PET-MAD-S 1.6 (machine-learned potential) gives KAgGeS3 (space group P21) an enthalpy of formation of -0.71 eV per atom.

GGA-PBE gives the sodium scandium gold oxide NaSc2AuO4 (space group C2/m) a mean atomic volume of 14.3 Å³/atom.

SevenNet-0 (machine-learned potential) gives the zirconium titanium tin oxide ZrTi2SnO8 (space group Imm2) a minimum optical phonon frequency ω_min at the Γ point (imaginary modes negative) of -94.63 cm⁻¹.

LDA gives NaCl-type SrS a calculated lowest direct bandgap of 2.688 eV. In experiments on it, the smallest direct gap is 4.83 eV (NaCl type, single crystal, 2 K, direct gap at X point).

PET-MAD-S 1.6 (machine-learned potential) gives Ge7C (space group P3m1) (under biaxial strain of -0.8% in the (0001) plane) a strain energy per atom of 1.428 meV per atom and a direction-averaged in-plane stress σ_ip (positive for tension) of -1.443 GPa.

MACE-MPA-0 (machine-learned potential) predicts that intermetallic AuAlGa (space group F-43m) has a mean atomic volume of 19.0 Å³/atom.

EAM (force field) predicts that intermetallic AuCu2 (space group P-3m1) (uniaxial strain ∥ [0001]: -3%, transverse dimensions constant) has a strain energy per atom of 13.24 meV per atom and a longitudinal stress in uniaxial tension (+) or compression (−) of -11.29 GPa.

GGA-PBEsol gives Al6PAs5 (space group Pm) a static k value of 11.4.